Simulation summary

adsorption layer of NO on the molybdenum/nitrogen-terminated (001) facet of beta-phase Mo2N, 1.08 nm² cell
functional: rev-vdW-DF2
remark: not checked against measurements; the surface itself rearranges
average binding energy per adsorbate at 13.9 per nm², with negative meaning bound: -2.37 eV
average binding energy per adsorbate at 14.8 per nm², with negative meaning bound: -2.20 eV
average binding energy per adsorbate at 16.7 per nm², with negative meaning bound: -1.96 eV

InGaZnO4 (amorphous), O atom (bonded to 2 Ga and 1 Zn at 1.85 to 1.93 Å), defect-free, quenched sample 4
functional: r2SCAN with semicore states
remark: such values missed their lab check; a learned potential made the glass
C_Q (e²qQ/h) of ¹⁷O: 3.17 MHz

the aqueous cleavage of the Si-O bond of Si(OSiH3)(OH)2-OSiH3 (a cluster model of SiO2) by water (helped by acetic acid), 3 further explicit waters, etchant at 1 mol/L, associative path
functional: ωB97M-V/SMD//B3LYP-D4
remark: this method missed its lab check
ΔG‡ at 25 °C (maximum rise in G from the reactants or any prior minimum): 79.7 kJ/mol
lg(k/s⁻¹) per bond from Eyring theory at 25 °C and c(etchant) = 1 mol/L: -1.2
log_10 of the per-bond second-order Eyring rate constant (M⁻¹ s⁻¹) at 25 °C in the dilute limit: -1.2

Si-terminated bare CoSi2(111) surface (outermost trilayer Si-Co-Si), Si atom (in F3Si; bonded to 3 F, and to Co of the surface) of reacted SiF4 (split into F3Si (on Co) and F (on Si)), coverage 0.91 per nm²
functional: r2SCAN+rVV10
remark: other products may be lower
distance from Si to its nearest bonded F neighbour: 1.59 Å
largest bond length d(Si–F): 1.60 Å
Si–Co(surf) bond length: 2.29 Å
z − z(top heavy atom of the adsorbate-free surface): 1.9 Å